DFT results

| crystal | symmetry | system | functional | result | measured |
|---|---|---|---|---|---|
| Y2GeAs | Cmcm | (101) surface | r2SCAN | surface energy per unit area 0.85 J/m2 | - |
| ZnSc6S4 | Cmcm | - | r2SCAN | phonon-limited resistivity at room temperature along the most conductive direction (r2SCAN, with any spin-orbit correction) 64.64 uOhm cm | - |
| Ni5Ir | C2/m | - | r2SCAN | ΔEf 0.01 eV per atom | - |
| KGdCuO3 | Immm | - | r²SCAN+U | calculated Eg (direct) 1.57 eV; calculated electronic band gap Eg with SOC included 1.51 eV | - |
| Li3Cd2In3 | Immm | - | r2SCAN | clean-limit London penetration depth (r2SCAN, with any spin-orbit correction) 33 nm; ξ0 (clean limit, r2SCAN + any SOC correction) 1524 nm; λep⟨(ħω)²⟩ in r²SCAN, including any correction for spin–orbit coupling 130 meV²; α²F-weighted log-average phonon energy from r2SCAN, including any correction for SOC 10.8 meV | - |
| CdZnTe2 | I-42d | carriers: electrons | PBEsol, with HSE06's band energies | μe (best axis, full e–ph matrix elements) 1400 cm²/(V s); basal-plane electron mobility (tetragonal, trigonal or hexagonal crystal) 1400 cm²/(V s); c-axis electron mobility (tetragonal, trigonal or hexagonal) 1400 cm²/(V s); electron weighted mobility μw (mobility × DOS mass^(3/2)) 46 cm²/(V s); electron transport lifetime τtr 87 fs; n-type Seebeck coefficient magnitude predicted by that model for 10¹⁸ carriers/cm³ 200 uV/K | - |
| Dy6NpO12 | R-3 | - | r2SCAN | atomic volume 13.9 A^3/atom | - |
| Ca2Pd2Sn | C2/c | (11-3) facet | r2SCAN | work function Φ 3.45 eV | - |
| Cu6ZnFe2Si3S12 | I-4 | - | r2SCAN | calculated band-gap energy 0.74 eV | - |
| ZnSiAs2 | P-4m2 | - | HSE06 | calculated band-gap energy 0.86 eV | ZnSiAs2 (chalcopyrite, I-42d): band gap 1.7 eV (298 K) |
| Ruddlesden-Popper Ba3Zr2S7 | I4/mmm | - | r²SCAN+rVV10 | ΔEf -2.21 eV per atom | - |
| Nb3Pd | Pm-3n | - | r²SCAN, at 300 K with vibrations | r2SCAN volume at room temperature including vibrational effects 17.43 A^3/atom | - |